a 4-atom Ag cluster on bare GaAs(110), lowest heaped or upright form
functional: r²SCAN+rVV10
shortest Ag-Ag bond length in the cluster: 2.61 Å
minimum distance to surface As atoms: 2.50 Å
total Bader charge of the cluster: 0.07 e
cluster net spin magnetic moment from Hirshfeld analysis: 0.0 μ_B
E_adh (vs. isolated cluster at its as-adsorbed geometry, positive if bound): 3.73 eV

cluster of 6 Ag atoms on a 1L h-BN sheet, lowest flat-lying form
functional: r²SCAN+rVV10
shortest Ag-Ag bond length in the cluster: 2.65 Å
minimum distance to surface N atoms: 3.10 Å
total Bader charge of the cluster: 0.06 e
cluster net spin magnetic moment from Hirshfeld analysis: 0.0 μ_B
E_adh (vs. isolated cluster at its as-adsorbed geometry, positive if bound): 1.12 eV

supported Ag_2 cluster on a graphene sheet, lowest flat-lying form
functional: r²SCAN+rVV10
shortest Ag-Ag bond length in the cluster: 2.54 Å
minimum distance to surface C atoms: 3.21 Å
total Bader charge of the cluster: 0.04 e
cluster net spin magnetic moment from Hirshfeld analysis: 0.0 μ_B
E_adh (vs. isolated cluster at its as-adsorbed geometry, positive if bound): 0.42 eV

Ag_2 cluster on the clean ZrN(100) surface, lowest flat-lying form
functional: r²SCAN+rVV10
shortest Ag-Ag bond length in the cluster: 2.78 Å
minimum distance to surface Zr atoms: 3.02 Å
total Bader charge of the cluster: -1.02 e
cluster net spin magnetic moment from Hirshfeld analysis: 0.0 μ_B
E_adh (vs. isolated cluster at its as-adsorbed geometry, positive if bound): 2.81 eV

a 2-atom Ag cluster on Ta(110), lowest flat-lying form
functional: r²SCAN+rVV10
shortest Ag-Ag bond length in the cluster: 2.95 Å
minimum distance to surface Ta atoms: 2.76 Å
total Bader charge of the cluster: -0.80 e
cluster net spin magnetic moment from Hirshfeld analysis: 0.0 μ_B
E_adh (vs. isolated cluster at its as-adsorbed geometry, positive if bound): 5.52 eV

Ag_4 on Ru(0001)-(2×2)-O (0.25 ML, hcp sites), lowest flat-lying form
functional: r²SCAN+rVV10
remark: the slab's magnetism may be an artefact
shortest Ag-Ag bond length in the cluster: 2.77 Å
minimum distance to surface Ru atoms: 2.75 Å
total Bader charge of the cluster: 0.36 e
cluster net spin magnetic moment from Hirshfeld analysis: 0.0 μ_B
E_adh (vs. isolated cluster at its as-adsorbed geometry, positive if bound): 6.53 eV

a 4-atom Ag cluster on Si(111), with one CH3 on each top Si atom, lowest flat-lying form
functional: r²SCAN+rVV10
remark: the flat form may be barely stable, or a saddle
shortest Ag-Ag bond length in the cluster: 2.59 Å
minimum distance to surface H atoms: 2.74 Å
total Bader charge of the cluster: 0.04 e
cluster net spin magnetic moment from Hirshfeld analysis: 0.0 μ_B
E_adh (vs. isolated cluster at its as-adsorbed geometry, positive if bound): 0.67 eV

cluster of 6 Ag atoms on a WS₂ monolayer, lowest heaped or upright form
functional: r²SCAN+rVV10
shortest Ag-Ag bond length in the cluster: 2.69 Å
minimum distance to surface S atoms: 2.60 Å
total Bader charge of the cluster: 0.42 e
cluster net spin magnetic moment from Hirshfeld analysis: 0.0 μ_B
E_adh (vs. isolated cluster at its as-adsorbed geometry, positive if bound): 2.25 eV

Ag_3 cluster adsorbed on W(110), lowest heaped or upright form
functional: r²SCAN+rVV10
remark: the heaped form may be barely stable, or a saddle
shortest Ag-Ag bond length in the cluster: 2.66 Å
minimum distance to surface W atoms: 2.70 Å
total Bader charge of the cluster: -0.42 e
cluster net spin magnetic moment from Hirshfeld analysis: 0.0 μ_B
E_adh (vs. isolated cluster at its as-adsorbed geometry, positive if bound): 5.46 eV

a 5-atom Ag cluster on bare β-Si3N4(0001), lowest flat-lying form
functional: r²SCAN+rVV10
remark: the surface is metastable, as it has a lower form; the flat form isn't level
shortest Ag-Ag bond length in the cluster: 2.73 Å
minimum distance to surface N atoms: 2.18 Å
total Bader charge of the cluster: 1.07 e
cluster net spin magnetic moment from Hirshfeld analysis: 0.4 μ_B
E_adh (vs. isolated cluster at its as-adsorbed geometry, positive if bound): 9.18 eV

Ag_4 cluster adsorbed on Ti(0001), lowest heaped or upright form
functional: PBEsol
remark: the program warned about an electronic state; the slab's magnetism may be an artefact
shortest Ag-Ag bond length in the cluster: 2.73 Å
minimum distance to surface Ti atoms: 2.72 Å
cluster net spin magnetic moment from Hirshfeld analysis: 0.0 μ_B
E_adh (vs. isolated cluster at its as-adsorbed geometry, positive if bound): 7.88 eV

Ag_3 cluster adsorbed on Cu(100), lowest flat-lying form
functional: r²SCAN+rVV10
shortest Ag-Ag bond length in the cluster: 2.73 Å
minimum distance to surface Cu atoms: 2.55 Å
total Bader charge of the cluster: -0.23 e
cluster net spin magnetic moment from Hirshfeld analysis: 0.0 μ_B
E_adh (vs. isolated cluster at its as-adsorbed geometry, positive if bound): 6.38 eV

Ag_5/TiN(111)-Ti (clean surface, Ti-terminated), lowest heaped or upright form
functional: PBEsol
remark: the slab's magnetism may be an artefact
shortest Ag-Ag bond length in the cluster: 2.76 Å
minimum distance to surface Ti atoms: 2.67 Å
total Bader charge of the cluster: -2.31 e
cluster net spin magnetic moment from Hirshfeld analysis: 0.0 μ_B
E_adh (vs. isolated cluster at its as-adsorbed geometry, positive if bound): 9.61 eV

Ag_6 cluster on the clean GaN(10-10) surface, lowest flat-lying form
functional: r²SCAN+rVV10
shortest Ag-Ag bond length in the cluster: 2.72 Å
minimum distance to surface N atoms: 2.20 Å
total Bader charge of the cluster: 0.41 e
cluster net spin magnetic moment from Hirshfeld analysis: 0.9 μ_B
E_adh (vs. isolated cluster at its as-adsorbed geometry, positive if bound): 5.47 eV

cluster of 5 Ag atoms on a MoS₂ monolayer, lowest flat-lying form
functional: r²SCAN+rVV10
remark: the program warned about an electronic state; the flat form isn't level
shortest Ag-Ag bond length in the cluster: 2.68 Å
minimum distance to surface S atoms: 2.57 Å
total Bader charge of the cluster: 0.55 e
cluster net spin magnetic moment from Hirshfeld analysis: 0.5 μ_B
E_adh (vs. isolated cluster at its as-adsorbed geometry, positive if bound): 2.26 eV

Ag_5 cluster adsorbed on Al(111), lowest heaped or upright form
functional: r²SCAN+rVV10
shortest Ag-Ag bond length in the cluster: 2.75 Å
minimum distance to surface Al atoms: 2.63 Å
cluster net spin magnetic moment from Hirshfeld analysis: 0.0 μ_B
E_adh (vs. isolated cluster at its as-adsorbed geometry, positive if bound): 7.10 eV